First-principles data

Calculations on the gas-phase reaction cyclo[CH2CH2CHCHCHCHCHCH] → cyclo[CH2CHCHCHCHCHCHCH] + H with a collision-limit estimate on CCSD(T)//PBE0-D3(BJ) with Lindemann falloff (remark: not checked against measurements) yield an upper bound on the rate constant as log10(k/s⁻¹), 300 °C, 100 Pa N2 of -5.9.
With a collision-limit estimate on PBE0-D3(BJ) with Lindemann falloff, we obtain for the gas-phase reaction HfCpCl3 → HfCpCl2 + Cl (remark: not checked against measurements) an upper bound on the rate constant as log10(k/s⁻¹), 300 °C, 100 Pa N2 of -27.5.